First-principles data

## Sc-substituted polar orthorhombic Hf₀.₅Zr₀.₅O₂ with Sc on 6.25% of cation sites and 1.56% of the O sites vacant to compensate it, (001) epitaxial film, -1% biaxial strain, alloy modeled by one Hf₁₅Zr₁₅Sc₂O₆₃ SQS
r²SCAN+rVV10 results
remark: not checked against measurements
mean static dielectric constant at fixed strain: 21.9
κ along the surface normal of the film (static, fixed strain): 23.9
mean optical dielectric constant: 4.85
clamped static relative permittivity along a (long axis): 19.1
static dielectric constant along b at fixed strain: 22.7
εc at fixed strain (static, polar axis): 23.9